Calculated properties

PBEsol gives tetragonal InHg$_{2}$AgSe$_{4}$ (I-42m, #121) a lowest optical phonon at the zone centre (negative if imaginary) of 23.57 cm⁻¹.
r2SCAN predicts that tetragonal AlCa$_{3}$N$_{3}$ (P4/mmm, #123) (-1% [001] uniaxial strain) has a lowest optical phonon at the zone centre (negative if imaginary) of 121.7 cm⁻¹.
PBEsol gives orthorhombic Fe$_{5}$Ge (Cmmm, #65) (remark: doubtful: it relaxed to a cell whose proportions differ from the given one's by over 8%) a lowest optical phonon at the zone centre (negative if imaginary) of 97.74 cm⁻¹.
PBEsol gives rhombohedral BiGaZn$_{2}$O$_{6}$ (R3, #146) a lowest optical phonon at the zone centre (negative if imaginary) of 106.6 cm⁻¹.
r2SCAN gives rhombohedral Al$_{2}$CaB$_{2}$O$_{7}$ (R32, #155) a lowest optical phonon at the zone centre (negative if imaginary) of 28.76 cm⁻¹, a mean lattice thermal conductivity at 300 K of 4.019 W/(m K), a lattice thermal conductivity across the c axis at 300 K of 4.363 W/(m K), a lattice thermal conductivity along the c axis at 300 K of 3.333 W/(m K) and a mean lattice thermal conductivity at 300 K with a single isotope of each element of 4.027 W/(m K).
PET-OMAD-S (machine-learned potential) gives tetragonal Pb$_{4}$PdPt (P4/mmm, #123) a lowest optical phonon at the zone centre (negative if imaginary) of 33.30 cm⁻¹.
PBEsol gives orthorhombic Al$_{3}$NiAu$_{2}$Ti$_{2}$Hf (Amm2, #38) a lowest optical phonon at the zone centre (negative if imaginary) of 81.48 cm⁻¹.
PBEsol gives rhombohedral Mg$_{2}$Zn$_{2}$SeTe$_{3}$ (R3m, #160) (+1% [11-20] uniaxial strain) a lowest optical phonon at the zone centre (negative if imaginary) of 28.32 cm⁻¹.
PET-OMat-S (machine-learned potential) gives tetragonal Pd$_{5}$MgSe (P4/mmm, #123) a lowest optical phonon at the zone centre (negative if imaginary) of 84.03 cm⁻¹.
PBEsol gives TaRuCoAl (P4mm) a lowest optical phonon at the zone centre (negative if imaginary) of 142.9 cm⁻¹.
r2SCAN predicts that orthorhombic HgPbS$_{2}$ (Pmn2$_{1}$, #31) (P = 1 GPa) has a lowest optical phonon at the zone centre (negative if imaginary) of 12.40 cm⁻¹.
r2SCAN gives rhombohedral HfHgF$_{6}$ (R-3, #148) (remark: doubtful: it relaxed to a cell whose proportions differ from the given one's by over 8%) a lowest optical phonon at the zone centre (negative if imaginary) of 77.65 cm⁻¹, a mean electronic relative permittivity of 2.401, a long-wavelength refractive index (mean over directions) of 1.550 and a birefringence (extraordinary less ordinary index) of 0.041.